Computed values

Ta in Im-3m, in uniaxial strain normal to (111), lateral lattice held by r2SCAN → length of the most stretched Ta–Ta bond at 15% tensile strain 3.289 Å, length of the most stretched Ta–Ta bond at 18% tensile strain 3.375 Å, length of the most stretched Ta–Ta bond at 21% tensile strain 3.461 Å, length of the most stretched Ta–Ta bond at 24% tensile strain 3.547 Å